First-principles data

crystal	space group	theory	result
Ba3CuGa3	C2/m	r2SCAN	electric field gradient (EFG) Vzz at copper nuclei 3.43 ×10²¹ V/m²; (Vxx − Vyy)/Vzz at the Cu site 0.84; Cu quadrupolar coupling magnitude 18.3 MHz; highest ν_NQR(Cu) 10.1 MHz
Cs2HgPu3O12	No. 2	r²SCAN+U	electric field gradient (EFG) Vzz at mercury nuclei -56.0 ×10²¹ V/m²; (Vxx − Vyy)/Vzz at the Hg site 0.05
RbKHgBr4	No. 11	r²SCAN+rVV10	electric field gradient (EFG) Vzz at mercury nuclei 7.41 ×10²¹ V/m²; (Vxx − Vyy)/Vzz at the Hg site 0.15; Hg quadrupolar coupling magnitude 69.4 MHz; highest ν_NQR(Hg) 34.8 MHz
AgHgBr3	No. 36	r²SCAN+rVV10	electric field gradient (EFG) Vzz at mercury nuclei -23.5 ×10²¹ V/m²; (Vxx − Vyy)/Vzz at the Hg site 0.21; Hg quadrupolar coupling magnitude 219 MHz; highest ν_NQR(Hg) 111 MHz
Y3MgAgAu2In2	Amm2	r2SCAN	electric field gradient (EFG) Vzz at gold nuclei 22.6 ×10²¹ V/m²; (Vxx − Vyy)/Vzz at the Au site 0.48; Au quadrupolar coupling magnitude 299 MHz; highest ν_NQR(Au) 155 MHz
caesium tetraiodomercurate	No. 11	r²SCAN+rVV10	electric field gradient (EFG) Vzz at mercury nuclei -4.39 ×10²¹ V/m²; (Vxx − Vyy)/Vzz at the Hg site 0.96; Hg quadrupolar coupling magnitude 41.1 MHz; highest ν_NQR(Hg) 23.5 MHz
Ag2AuZn6	No. 12	r2SCAN	electric field gradient (EFG) Vzz at gold nuclei 14.7 ×10²¹ V/m²; (Vxx − Vyy)/Vzz at the Au site 0.34; Au quadrupolar coupling magnitude 194 MHz; highest ν_NQR(Au) 99.0 MHz
CaTaIr2Al	No. 119	r2SCAN	electric field gradient (EFG) Vzz at iridium nuclei -24.1 ×10²¹ V/m²; (Vxx − Vyy)/Vzz at the Ir site 0.51; Ir quadrupolar coupling magnitude 476 MHz; highest ν_NQR(Ir) 248 MHz
LiHfAu	No. 129	r2SCAN	electric field gradient (EFG) Vzz at gold nuclei -14.8 ×10²¹ V/m²
Bi5Os2O12	C2/m	r2SCAN	electric field gradient (EFG) Vzz at osmium nuclei 29.9 ×10²¹ V/m²; (Vxx − Vyy)/Vzz at the Os site 0.92; Os quadrupolar coupling magnitude 621 MHz; highest ν_NQR(Os) 352 MHz
AuInS2	No. 49	r²SCAN+rVV10	electric field gradient (EFG) Vzz at gold nuclei -51.0 ×10²¹ V/m²; (Vxx − Vyy)/Vzz at the Au site 0.02; Au quadrupolar coupling magnitude 674 MHz; highest ν_NQR(Au) 337 MHz
LaAlIrO6	P-31c	r2SCAN	electric field gradient (EFG) Vzz at iridium nuclei 4.80 ×10²¹ V/m²; (Vxx − Vyy)/Vzz at the Ir site 0.21; Ir quadrupolar coupling magnitude 94.7 MHz; highest ν_NQR(Ir) 47.7 MHz
Y3Mg3RhCuAu	No. 174	r2SCAN	electric field gradient (EFG) Vzz at gold nuclei 17.5 ×10²¹ V/m²; (Vxx − Vyy)/Vzz at the Au site 0.00; Au quadrupolar coupling magnitude 232 MHz; highest ν_NQR(Au) 116 MHz
W2RhIr	No. 47	r2SCAN	electric field gradient (EFG) Vzz at iridium nuclei -6.65 ×10²¹ V/m²; (Vxx − Vyy)/Vzz at the Ir site 0.39
YMn3Ni2	Amm2	r2SCAN	electric field gradient (EFG) Vzz at yttrium nuclei 5.20 ×10²¹ V/m²; (Vxx − Vyy)/Vzz at the Y site 0.24; electric field gradient (EFG) Vzz at nickel nuclei -0.75 ×10²¹ V/m²; (Vxx − Vyy)/Vzz at the Ni site 0.75; Ni quadrupolar coupling magnitude 2.93 MHz; highest ν_NQR(Ni) 1.60 MHz
PdCuAu2	P4/mmm	r2SCAN	electric field gradient (EFG) Vzz at gold nuclei 2.47 ×10²¹ V/m²; (Vxx − Vyy)/Vzz at the Au site 0.00; Au quadrupolar coupling magnitude 32.7 MHz; highest ν_NQR(Au) 16.3 MHz
MnAg2Au	No. 139	r2SCAN	electric field gradient (EFG) Vzz at gold nuclei -7.05 ×10²¹ V/m²; (Vxx − Vyy)/Vzz at the Au site 0.58; Au quadrupolar coupling magnitude 93.2 MHz; highest ν_NQR(Au) 49.2 MHz
NiIrSe4	C2/m	r²SCAN+rVV10	electric field gradient (EFG) Vzz at iridium nuclei 9.59 ×10²¹ V/m²; (Vxx − Vyy)/Vzz at the Ir site 0.37
Li4Ag4Au	No. 139	r2SCAN	electric field gradient (EFG) Vzz at gold nuclei 26.9 ×10²¹ V/m²; (Vxx − Vyy)/Vzz at the Au site 0.00; Au quadrupolar coupling magnitude 356 MHz; highest ν_NQR(Au) 178 MHz
Y4AuCSb	No. 63	r2SCAN	electric field gradient (EFG) Vzz at gold nuclei 44.4 ×10²¹ V/m²; (Vxx − Vyy)/Vzz at the Au site 0.27; Au quadrupolar coupling magnitude 587 MHz; highest ν_NQR(Au) 297 MHz
CaIr4B4	No. 137	r2SCAN	electric field gradient (EFG) Vzz at iridium nuclei 10.5 ×10²¹ V/m²; (Vxx − Vyy)/Vzz at the Ir site 0.75
Pt2ZnAl	No. 123	r2SCAN	electric field gradient (EFG) Vzz at platinum nuclei 14.4 ×10²¹ V/m²; (Vxx − Vyy)/Vzz at the Pt site 0.18
Rb4AuO4	No. 87	r2SCAN	electric field gradient (EFG) Vzz at gold nuclei 7.30 ×10²¹ V/m²; (Vxx − Vyy)/Vzz at the Au site 0.00
RbNa2HgF8	No. 2	r2SCAN	electric field gradient (EFG) Vzz at mercury nuclei 4.73 ×10²¹ V/m²; (Vxx − Vyy)/Vzz at the Hg site 0.37; Hg quadrupolar coupling magnitude 44.2 MHz; highest ν_NQR(Hg) 22.6 MHz
Ag2AuSiTe4	No. 121	r²SCAN+rVV10	electric field gradient (EFG) Vzz at gold nuclei 8.05 ×10²¹ V/m²; (Vxx − Vyy)/Vzz at the Au site 0.00; Au quadrupolar coupling magnitude 106 MHz; highest ν_NQR(Au) 53.2 MHz
MoPt2Zn	No. 123	r2SCAN	electric field gradient (EFG) Vzz at molybdenum nuclei -1.36 ×10²¹ V/m²; Mo quadrupolar coupling magnitude 0.725 MHz; highest ν_NQR(Mo) 0.218 MHz; electric field gradient (EFG) Vzz at platinum nuclei 6.89 ×10²¹ V/m²; (Vxx − Vyy)/Vzz at the Pt site 0.00
Sr2CuAu2	Immm	r2SCAN	electric field gradient (EFG) Vzz at gold nuclei 26.1 ×10²¹ V/m²; (Vxx − Vyy)/Vzz at the Au site 0.15; Au quadrupolar coupling magnitude 345 MHz; highest ν_NQR(Au) 173 MHz
PdPtZn2	No. 123	r2SCAN	electric field gradient (EFG) Vzz at platinum nuclei 14.6 ×10²¹ V/m²; (Vxx − Vyy)/Vzz at the Pt site 0.00
RhCu2Au	No. 123	r2SCAN	electric field gradient (EFG) Vzz at gold nuclei -13.2 ×10²¹ V/m²; (Vxx − Vyy)/Vzz at the Au site 0.00; Au quadrupolar coupling magnitude 174 MHz; highest ν_NQR(Au) 87.1 MHz
Y5Ni2Ga	I4/mcm	r2SCAN	electric field gradient (EFG) Vzz at nickel nuclei -4.14 ×10²¹ V/m²; (Vxx − Vyy)/Vzz at the Ni site 0.09; Ni quadrupolar coupling magnitude 16.2 MHz; highest ν_NQR(Ni) 8.13 MHz; electric field gradient (EFG) Vzz at gallium nuclei -2.64 ×10²¹ V/m²; (Vxx − Vyy)/Vzz at the Ga site 0.00
AgBiGeTe3	No. 11	r²SCAN+rVV10	electric field gradient (EFG) Vzz at germanium nuclei -1.09 ×10²¹ V/m²; (Vxx − Vyy)/Vzz at the Ge site 0.13; Ge quadrupolar coupling magnitude 5.16 MHz; highest ν_NQR(Ge) 0.860 MHz
HfPt6Zn5	No. 65	r2SCAN	electric field gradient (EFG) Vzz at hafnium nuclei -13.5 ×10²¹ V/m²; (Vxx − Vyy)/Vzz at the Hf site 0.37; Hf quadrupolar coupling magnitude 1099 MHz; highest ν_NQR(Hf) 232 MHz